## AlB2N2P (P3m1)
LAK results
electron effective mass m*: 0.42 m_e

## AlGaN2 (#166)
LAK results
electron effective mass m*: 0.34 m_e

## NaSbF6 (Fm-3m)
DFT-LDA results
electron effective mass m*: 0.83 m_e

## B2AlN3 (I-4m2)
DFT (PBEsol) results
electron effective mass m*: 0.43 m_e

## zinc germanium nitride (#166)
mBJ results
electron effective mass m*: 0.37 m_e

## HgMg2S3 (#156)
DFT (PBEsol) results
electron effective mass m*: 0.15 m_e

## BN (F-43m), +1% biaxial strain in the (001) plane
DFT-LDA results
electron effective mass m*: 0.39 m_e

## ScGaN2 (P3m1), -2% biaxial strain in the (0001) plane
DFT (r2SCAN) results
electron effective mass m*: 0.24 m_e

## Al3P2N (#36)
mBJ results
electron effective mass m*: 0.40 m_e

## perovskite KMgF3 (Pm-3m)
PW91 results
electron effective mass m*: 0.52 m_e

## MgZn2O3 (#119)
DFT (PBEsol) results
electron effective mass m*: 0.22 m_e

## α-B (R-3m), -0.8% biaxial strain in the (10-10) plane
DFT-LDA results
electron effective mass m*: 2.04 m_e
lab value: unstrained B (β-rhombohedral, R-3m): electron mass 4.5 m_e

## Al4P3N (R3m)
DFT (r2SCAN) results
electron effective mass m*: 0.23 m_e

## zinc-blende boron phosphide, 10 GPa
PBE+D3 results
electron effective mass m*: 0.31 m_e
lab value: BP (zincblende, F-43m) at ambient pressure: electron mass 0.67 m_e (300 K)

## TiSiC2 (#115)
DFT (PBEsol) results
remark: doubtful: the gap is so narrow that the bands may be inverted
electron effective mass m*: 0.44 m_e

## cubic lithium bismuthide (#225)
PBE+D3 results
electron effective mass m*: 0.33 m_e